{"formula": "Ni2SiTeY2", "sg": "R3m", "case": "La atom occupying an Y lattice site (La_{Y}) (site 1 of 2), 1 in 8", "xc": "PBEsol0", "calculated width of the largest electronic gap close to EF [eV]": 1.257, "calculated electronic gap between occupied and empty levels [eV]": 1.257}
{"formula": "1T-HfSe2", "sg": "P-3m1", "case": "sheet, 4 layers", "xc": "PBE", "EA [eV]": 5.08}
{"formula": "BiSbSe2Te", "sg": "R3m", "case": "nanosheet, 1 layer", "xc": "PBEsol", "effective mass of electrons [mₑ]": 0.10}
{"formula": "GeRh", "case": "thin film exposing the (100) face, about 9 Å thick, with As for the outermost Ge", "xc": "PBEsol", "work function φ [eV]": 4.84}
{"formula": "GeHf2O8Si", "sg": "C2", "case": "La atom occupying a Hf lattice site (La_{Hf}) (site 2 of 2), 1 in 4", "xc": "PET-OMat-S (machine-learned potential)", "substitutional energy [eV]": 2.99}
{"formula": "AgCl4Cs3", "sg": "Pm-3m", "xc": "PBEsol", "θD from the mean sound velocity [K]": 141.0}
{"formula": "HgZnSe2", "sg": "P3m1", "case": "(11-20) surface, 4.1 Å film", "xc": "revPBE", "ionisation energy [eV]": 5.61}
{"formula": "2H-NbS2", "sg": "P6_3/mmc", "case": "nanosheet, 2 layers", "xc": "r2SCAN", "density of states N(E) averaged over approximately EF ± 0.2 eV [states/eV per atom]": 0.842}
{"formula": "GaAl2As3", "sg": "P3m1", "case": "(11-20) surface, 6.0 Å film", "xc": "PBE0@PBE", "ionisation energy [eV]": 6.05}
{"formula": "Al2CTe", "sg": "R3m", "case": "neutral Al vacancy (V_{Al}) (4-fold site), 28-atom cell", "xc": "PBEsol", "remark": "doubtful: the moment doesn't fit the electron count, so bands are partly filled on this k-mesh", "calculated electronic gap between occupied and empty levels [eV]": 0.000}
{"formula": "BaMnO6SnSr", "sg": "P3m1", "xc": "PBE", "hole effective mass (harmonic mean over directions) [mₑ]": 3.000, "highest zone-center phonon frequency of the computed cell [cm⁻¹]": 611.0, "maximum atom-resolved spin moment [Bohr magnetons]": 2.735}
{"formula": "GaInSe2", "sg": "P3m1", "case": "nanosheet, 2 layers", "xc": "PBEsol+D3(BJ)", "EA [eV]": 4.48}
{"formula": "GeSi", "sg": "P-6m2", "xc": "r2SCAN", "a [angstrom]": 3.906, "c-axis lattice parameter [angstrom]": 6.452}
{"formula": "(010) Hf4N5Zr surface", "sg": "Immm", "case": "9.1 Å film", "xc": "PBE", "density of states N(E) averaged over approximately EF ± 0.2 eV [states/eV per atom]": 0.430}
{"formula": "Cd9Se8Te", "sg": "R3m", "case": "far pair", "xc": "PBE", "pairwise interaction energy ΔE_int (positive = repulsive) [eV]": -0.030}
{"formula": "CN3Nb2Ta2", "sg": "P3m1", "case": "neutral Ta vacancy (V_{Ta}) (next to 6 N), 32-atom cell, from the pure elements", "xc": "r2SCAN", "defect formation energy [eV]": 3.70}
{"formula": "NiO", "case": "thin film exposing the (001) face, about 10 Å thick, with Cu for the outermost Ni", "xc": "LDA", "magnetic moment per atom [μB/atom]": 0.09}
{"formula": "CuPt-ordered In2PAs", "sg": "R3m", "case": "(11-20) surface, 8.5 Å film", "xc": "HSE06@PBE", "EA [eV]": 3.79}
{"formula": "Si4TiV", "sg": "P2_1/m", "case": "Cr atom occupying a vanadium lattice site (Cr_{V}), 1 in 4", "xc": "r2SCAN", "remark": "doubtful: it includes the strain energy of another functional's geometry", "substitutional energy [eV]": 0.89}
{"formula": "Co3GeSi2Ti3", "sg": "P-6", "xc": "revPBE", "magnetic moment per atom [μB/atom]": 0.06}
{"formula": "(100) As2Ga3N surface", "sg": "Imm2", "case": "3.7 Å film", "xc": "r2SCAN+D4", "EA [eV]": 3.45}
{"formula": "Sc2SeTe", "sg": "P3m1", "case": "I atom occupying a Te lattice site (I_{Te}) (site 2 of 3), 1 in 9", "xc": "PBE+D3(BJ)", "a [angstrom]": 3.831, "c-axis lattice parameter [angstrom]": 22.54, "average of the 6 shortest interatomic distances from the doping site [angstrom]": 3.002, "ΔV_atom/V_atom [%]": 0.054}
{"formula": "PtSeTe", "sg": "P3m1", "xc": "PBEsol", "density of states N(E) averaged over approximately EF ± 0.2 eV [states/eV per atom]": 0.335}
{"formula": "LaFeO3", "sg": "R-3c", "case": "Cd substituting for La, 12.5% Cd", "xc": "PBEsol", "density of states N(E) averaged over approximately EF ± 0.4 eV [states/eV per atom]": 0.510, "spin polarisation of the electronic states near the Fermi level [%]": -62.32, "net magnetic moment of the simulation cell (spin only) [Bohr magnetons]": 23.57, "maximum atom-resolved spin moment [Bohr magnetons]": 2.693}
{"formula": "AlAs3In2", "sg": "Pm", "xc": "r2SCAN", "avg. distance from In to its 4 NNs [angstrom]": 2.629}
{"formula": "(110) CdMgTe2 surface", "sg": "I-42d", "case": "4.6 Å film", "xc": "LDA", "EA [eV]": 3.36}
{"formula": "(11-20) MgPbSeTe surface", "sg": "R3m", "case": "6.4 Å film", "xc": "r2SCAN", "EA [eV]": 3.79}
{"formula": "(110) rock-salt PbSe surface", "case": "10.8 Å film", "xc": "PBEsol", "work function φ [eV]": 4.42}
{"formula": "TiSeTe", "sg": "P3m1", "case": "sheet, 2 layers", "xc": "rev-vdW-DF2", "calculated bandgap [eV]": 0.00}
{"formula": "Li2NbBiO6", "sg": "R-3", "case": "(11-20) surface, 10.5 Å film", "xc": "PBEsol", "EA [eV]": 6.37}
{"formula": "(010) BiK2SbTe4 surface", "sg": "C2/m", "case": "11.2 Å film", "xc": "PBEsol", "surface energy σ [J m-2]": 0.37}
{"formula": "InAlO3", "sg": "R32", "xc": "PBE", "remark": "doubtful", "hole effective mass (harmonic mean over directions) [mₑ]": 1.862}